AuReO4 (space group I41/a), on the lattice of AgReO4 | DFT (PBEsol) | avg. NN distance r<sub>NN</sub>: 1.877 Å | Au-site bond length averaged over the 8 nearest neighbours: 2.512 Å
Cd<sub>4</sub>HfSnO<sub>8</sub> (space group P2/m, no. 10), 7.5 GPa | TPSS | calculated E<sub>gap</sub>: 1.2 eV
CoAuSn2 (space group P-3m1) | MACE-MPA-0 (machine-learned potential) | bulk modulus B: 98 GPa
TaNbP2 (space group Pmm2) | MACE-MPA-0 (machine-learned potential) | lowest optical phonon frequency at Γ (imaginary shown as negative): 106.0 1/cm
Ga<sub>2</sub>AlAsSb<sub>2</sub> (space group P3m1, no. 156), (0001) in-plane biaxial strain of +0.5% | SevenNet-l3i5 (machine-learned potential) | ΔE vs. the undeformed cell: 0.341 meV/atom | average in-plane stress (σ<sub>xx</sub> + σ<sub>yy</sub>)/2 (tensile > 0): 0.383 GPa
AuCuSn<sub>2</sub> (space group Pmma, no. 51) | PET-OMat-S (machine-learned potential) | G<sub>Hill</sub>: 22.34 GPa | E<sub>Hill</sub>: 60.73 GPa
SrPbSn<sub>2</sub>O<sub>6</sub> (space group I-42m, no. 121), ε_[110] = -1%, uniaxial | SevenNet-0 (machine-learned potential) | V/N: 14 Å³ per atom
VPdGe (space group P4/nmm, no. 129) | PET-OMAD-S (machine-learned potential) (remark: without LO-TO splitting) | highest phonon wavenumber at q = 0 (without LO–TO splitting): 292 1/cm
NiPdSi (space group F-43m, no. 216) | DFT (PBE) (remark: without LO-TO splitting) | highest phonon wavenumber at q = 0 (without LO–TO splitting): 342 1/cm
SnSi<sub>2</sub>CGe<sub>2</sub> (space group Imm2, no. 44) | DFT (PBEsol) (remark: doubtful: it includes the strain energy of another functional's geometry) | formation energy: 0.2 eV per atom
Ru2PtAgAl2 (space group P4mm, No. 99) | SevenNet-0 (machine-learned potential) (remark: doubtful: it relaxed to a cell whose proportions differ from the given one's by over 8%) | V/N: 15 Å³ per atom
LaRu<sub>3</sub>Si<sub>2</sub> (space group P6/mmm, no. 191), starting from the P6/mmm structure | DFT-LDA (remark: doubtful: it includes the strain energy of another functional's geometry) | formation energy: -0.6 eV per atom
In<sub>2</sub>AlP<sub>2</sub>As (space group I-4m2, no. 119) | GFN1-xTB (tight binding) | lowest optical phonon frequency at Γ (imaginary shown as negative): 32.33 1/cm
LaCuNCl (space group R3m), at 3 GPa | MS2 | calculated E<sub>gap</sub>: 2.2 eV
CaZn<sub>3</sub>O<sub>4</sub> (space group Cm, no. 8) | DFT (PBEsol) | formation energy: -1.8 eV per atom
HfGe<sub>3</sub>O<sub>8</sub> (space group C2/m, no. 12) | HSEsol | calculated lowest direct bandgap: 3.313 eV